Calculated properties

With r2SCAN+rVV10 on rescaled r2SCAN geometries, we obtain for O trapped at a vacancy of Al in IrAl [Pm-3m] (remark: not checked against measurements; the real crystal is probably full of vacancies, unlike this ideal one) a log₁₀(N_vac/N_host) for a trapped O fraction of 0.5 at T = 100 °C of -9.2, a log₁₀(N_vac/N_host) for a trapped O fraction of 0.5 at T = 400 °C of -5.6 and a log₁₀(N_vac/N_host) for a trapped O fraction of 0.5 at T = 800 °C of -3.9. Calculations on a surface Hf atom (bonded to 6 O; 1.2 Å below the surface's top heavy atom; one of 4 alike) of HfO₂(001) (monoclinic, hydroxylated, bridging OH at 7.6 nm⁻²) with r2SCAN ΔSCF on r2SCAN+rVV10 geometries (remark: its lab check passed, but had no case like this; its calibration, in a metal, may not carry over; less sure for a transition metal in a compound) yield a Hf 4f7/2 XPS binding energy on the vacuum scale with single-line experimental calibration of 21.38 eV. With r2SCAN, we obtain for an O atom (bonded to 3 In at 2.15 to 2.21 Å) in amorphous In-Ga-Zn-O (In:Ga:Zn = 5:1:6) (sample 4, generated by quenching, no defect introduced) (remark: such values missed their lab check; a learned potential made the glass) a ¹⁷O quadrupolar coupling constant C_Q of 2.76 MHz and an asymmetry parameter η of the electric field gradient tensor of 0.52. Calculations on P21/c HfO₂ with N substituting on 6.25% of anion sites, charge-balanced by O vacancies at 3.12% site concentration (fully relaxed Hf₃₂O₅₈N₄ supercell) with r2SCAN+rVV10 (remark: not checked against measurements) yield a mean high-frequency relative permittivity of 4.70. With r2SCAN, we obtain for a Ga atom (neighbours O at 1.81, 1.83, 1.86 and 1.98 Å; nearest metal Zn at 2.98 Å; 2.7 Å from the defect) at interstitial H (charge +1; as a hydroxyl; nearest metals Zn at 2.4 Å, Zn at 2.4 Å, Zn at 2.5 Å, Ga at 2.6 Å and Ga at 2.7 Å) in amorphous Ga-Zn mixed oxide with a molar Ga-to-Zn ratio of 1:1 (remark: such values missed their lab check; a learned potential made the glass; includes a lasting rearrangement of the glass) a ⁷¹Ga quadrupole coupling constant (C_Q) of 24.7 MHz and an asymmetry parameter η of the electric field gradient tensor of 0.74. With HISS, we obtain for interstitial K in α-quartz SiO2 [P3221] (net spin 1 μB at charge 0 and 0 μB at charge -1, in a metastable form at charge -1) (remark: one charge is never the lowest (negative U); such values missed their lab check) a vertical photoionization energy for electron emission from charge state -1 of 5.28 eV and a classical (Franck-Condon) emission energy for radiative hole capture at charge -1 of 3.70 eV. With harmonic transition-state theory on optB88-vdW//rev-vdW-DF2, we obtain for the surface reaction CCHCHC(ads) → CHCHC(ads) + C(ads) on oxygen-covered Ir(111) (3.9 O atoms/nm²) (1.03 nm² of surface per periodic cell) (remark: the same calculation in rev-vdW-DF2 missed its lab check on clean surfaces' barriers) a 200 °C forward rate constant, log10(k/s⁻¹) of -4.7, a 300 °C forward rate constant, log10(k/s⁻¹) of -1.5, a 400 °C forward rate constant, log10(k/s⁻¹) of 0.7 and a base-10 logarithm of the per-site reverse rate constant in s⁻¹ at 300 °C and unit coverages of 5.6. Calculations on a C atom (bonded to H and 2 C; one of 5 alike) of intact adsorbed aniline on Mo(110), with half a layer of O in threefold hollows (2×1) (coverage 0.89 per nm²) with PBEsol ΔSCF on r2SCAN+rVV10 geometries (remark: its lab check passed, but had no case like this) yield a BE(C 1s) relative to the Fermi edge with single-line experimental calibration of 284.42 eV. With HSE06 on r2SCAN geometries, we obtain for an O atom (bonded to 2 In and 1 Ga; 3.46 Å from the defect) at an O vacancy (charge 0; the missing O was bonded to 2 In and 1 Ga; nearest metals Ga at 1.6 Å, In at 1.7 Å, In at 2.2 Å, Zn at 3.8 Å and In at 3.9 Å) in amorphous In-Ga-Zn-O (In:Ga:Zn = 2:1:1) (remark: such values missed their lab check; a learned potential made the glass) a ¹⁷O quadrupolar coupling constant C_Q of 5.09 MHz. With r2SCAN on r2SCAN+rVV10 geometries, we obtain for a surface Al atom (bonded to 5 O, and to Cl of the adsorbate; 2.0 Å below the adsorbate-free surface's top heavy atom) beside intact adsorbed HfCl4 on amorphous Al2O3 with 7.2 OH per nm² (coverage 0.90 per nm²) (remark: one small patch, and a learned potential made the glass; the surface is metastable, as it has a lower form; a bond of the surface opens) a ground-state Bader charge of Al of 2.50 e and an atoms-in-molecules (AIM) charge on Al with the core vacancy present and its charge counted of 2.90 e. Calculations on an O atom (of a hydroxyl; neighbours Zn at 1.93 Å (which has 4 O), In at 2.13 Å (6 O), Zn at 2.17 Å (5 O); H at 0.979 Å; 0.98 Å from the defect) at interstitial H (charge +1; as a hydroxyl; nearest metals Zn at 2.2 Å, Zn at 2.4 Å, In at 2.5 Å, Ga at 2.7 Å and Ga at 2.8 Å) in amorphous InGaZnO₄ (a-InGaZnO₄) (broadened by 1 eV, energy scale aligned to the experimental peak of ZnO) with r2SCAN with a full core hole (remark: such values missed their lab check; a learned potential made the glass) yield an oxygen K-edge photoabsorption onset (defined by σ reaching 0.25 Mb) of 533.92 eV, a centroid energy of the O K-edge absorption spectrum between 528 and 548 eV of 539.61 eV and a photon energy at the only peak of the oxygen K-edge X-ray absorption spectrum of 538.9 eV. With r2SCAN, we obtain for Pt substituting for Ga in wurtzite GaN a nearest-neighbour distance dNN of Pt (neighbour: N), charge +3 of 1.94 Å, a displacement of Pt from the lattice site in charge state +3 of 0.07 Å, a nearest-neighbour distance dNN of Pt (neighbour: N), charge +2 of 1.99 Å, a displacement of Pt from the lattice site in charge state +2 of 0.07 Å, a nearest-neighbour distance dNN of Pt (neighbour: N), charge +1 of 2.04 Å and a displacement of Pt from the lattice site in charge state +1 of 0.02 Å. Calculations on Ca substituting for Ga in ZB GaAs with HSE06 (remark: a lower state may be missing; not checked against measurements) yield a q_min (lowest stable charge state) of -1 e. With rev-vdW-DF2, we obtain for SiH₂ on a tetragonal MoSi₂(110) surface terminated by both Mo and Si atoms an adsorbate net charge from Bader charge analysis of -0.37 e, a work function change upon adsorption at one adsorbate per 1.25 nm² of -0.03 eV and a largest harmonic frequency of the adsorbed species of 2135 1/cm. Calculations on the reaction Si-OH + HCl → Si-Cl + H2O of one molecule with one Si-OH bond in amorphous SiO₂ containing one OH for every six silicon atoms (simulated as Si₃₆O₇₅H₆) (at one 1.62 Å bond picked as typical, with the attacked Si bonded to 4 O, and the leaving O to 1 H and 1 Si at an angle of 122° to the bond, at the transition state) with r2SCAN+rVV10 (remark: the glass is a bond-switching model; leaves out any barrier to the bond's final parting) yield a q_Bader(attacked Si) of 3.23 e, a q_Bader(leaving O) of -1.42 e, a Bader charge on the Cl atom of the molecule of -0.74 e and a Bader charge on the transferred H atom of 0.69 e. Calculations on RuCp2 adsorbed on bare Co(0001) (coverage 1.19 per nm², intact) with r2SCAN+rVV10 (remark: at best metastable, as a reacted form is lower in r2SCAN+rVV10) yield a Q_Bader(adsorbate), net of 0.01 e, a work function shift upon adsorption of -1.35 eV and an unsigned net spin moment of the adsorbate by Hirshfeld population analysis of 0.05 μB. With HISS, we obtain for defect complex of an oxygen vacancy and an added hydrogen atom near the a-HfO₂/a-In₃GaZn₂O₈ heterointerface (in the amorphous HfO₂, 0.1 Å away from interface 1) (remark: one site in one model; shallow levels aren't counted; the passivant doesn't stay bonded at the defect; includes a wider rearrangement of the stack) a stable charge q between the valence and conduction band edges of a-In₃GaZn₂O₈ of 3 e. With r2SCAN+rVV10, we obtain for a surface In atom (bonded to 5 O, and to N of the adsorbate; 1.0 Å below the adsorbate-free surface's top heavy atom) beside the adsorbed product of the step O-H* + Hf(NEtMe)4 → O-Hf(NEtMe)3* + HNEtMe on hydroxyl-terminated bixbyite In₂O₃(111) with 3.4 bridging OH groups per square nanometer (adsorbed at an areal density of 0.56/nm²) (remark: the product may have lower forms) a shortest In–O bond length of 2.15 Å, a max. In-O bond distance of 2.41 Å and an indium–nitrogen bond distance to the adsorbate of 2.30 Å. With rev-vdW-DF2, we obtain for the reaction Ru(C2H5)Cp(CO)2* → Ru(C2H5)(CO)2* + (Cp)* on Ru(0001) precovered with 7.5 NH per nm² (1.59 nm² of surface per periodic cell) (remark: this method missed its lab check on clean surfaces' barriers) an activation energy from the adsorbed reactant of 1.75 eV and an ETS − E(gas-phase reactant) of -0.08 eV. Calculations on P42/nmc-phase ZrO₂ whose cation sites are 6.25% Al and whose O sites are 1.56% vacant, the vacancies compensating the dopant (film constrained in plane to the (111) net of the polar phase, biaxially strained by +3%, own lowest-energy orientation, alloy modeled by one Zr₃₀Al₂O₆₃ SQS) with r2SCAN+rVV10 (remark: the tetragonal cell is distorted, and is tetragonal only on average) yield a density of 5.751 g/cm^3 and an effective polar phonon frequency of 224 1/cm. With CCSD(T)//ωB97X-D3(BJ), we obtain for the removal of one chlorine atom from an isolated SiFCl₂Br molecule to leave SiFClBr (remark: not checked against measurements) a bond strength (BDE, 0 K) of 4.76 eV. With binary-encounter-Bethe (BEB) theory on Hartree-Fock orbitals with an ωB97M-V threshold, we obtain for gaseous OsI3 (name: osmium triiodide) (remark: not checked against measurements; Hartree-Fock's electronic state may differ from DFT's) a maximum total electron ionization cross section σ_max of 19.6 Å² and a peak position of the electron-impact ionization cross section of 58 eV. Calculations on P substituting for Al at the coincidence interface of Al₃Sc(111) with N-terminated TiN(111) (on the most strongly compressed Al site, 0.87 nm²/solute, 1:4 matched surface cells, rotated 0°, TiN strained by -3.4%/-3.4%) with r2SCAN (remark: not checked against measurements; an idealized interface, with no sites tried inside the TiN) yield a segregation energy relative to a substitutional site in bulk Al₃Sc (negative = favorable segregation) of 0.50 eV. Calculations on the reaction Cl* + H* → HCl(g) (recombinative desorption) with one atom from each of two neighbouring top atoms that aren't dimerised (GeH-Cl and GeH-H) on otherwise H-covered Si(001)-2×1, with its top two layers of Ge (cell cross-section 2.36 nm² parallel to the surface) with r2SCAN+rVV10 (remark: not checked against measurements) yield an energy of reaction to the separated products of 0.50 eV.